{"formula": "amorphous SiO2 with 4.1×10¹⁴ OH/cm²", "case": "reaction OH* + MeSH → SMe* + H2O (MeSH = methanethiol), in-plane cell area 1.45 nm²", "xc": "r²SCAN+rVV10", "remark": "not checked against measurements; one patch of a glass that a learned potential made; the reference surface relaxed to a lower form; the slab has a lower form", "reaction energy (from the separated reactants to the adsorbed products) [eV]": 0.32, "reaction energy (from the separated reactants to the separated products) [eV]": 0.76, "desorption energy of the gaseous product [eV]": 0.44}
{"formula": "wurtzite aluminum nitride", "case": "Al-site Zn next to H at an interstitial site, minimum-energy configuration at every charge state", "xc": "hybrid DFT (HSE06)", "remark": "not checked against measurements", "lowest principal value of the elastic dipole (positive if it expands the crystal) (charge +1, Fermi level at the valence band top) [eV]": 3.4, "middle principal value of the elastic dipole (positive if it expands the crystal) (charge +1, Fermi level at the valence band top) [eV]": 9.4, "highest principal value of the elastic dipole (positive if it expands the crystal) (charge +1, Fermi level at the valence band top) [eV]": 20.3}
{"formula": "H-covered GaN(0001) surface with (2×2) periodicity and N adatoms", "case": "neutral Al atom on Ga's site, in-plane supercell area 1.05 nm²", "xc": "ωB97M-V//r²SCAN+rVV10", "remark": "r2SCAN+rVV10 missed its lab check", "segregation energy from the fifth atomic layer to the top atomic layer (a covered site) (negative if favourable) [eV]": 0.42, "segregation energy from the fifth atomic layer to the top atomic layer (a site that bears an adatom) (negative if favourable) [eV]": 0.20, "segregation energy from the fifth atomic layer to the third atomic layer (negative if favourable) [eV]": -0.02}
{"formula": "hexagonal vanadium disilicide", "sg": "P6_222", "case": "freestanding [2-1-10]-oriented nanowire, 0.46 nm in diameter,, 6-atom V2Si4 repeat unit", "xc": "DFT (r2SCAN)", "share of the bulk's bonds lost in the ideal cut (bonds of up to 2.99 Å) [%]": 53, "share of undercoordinated atoms in the ideal cut [%]": 100}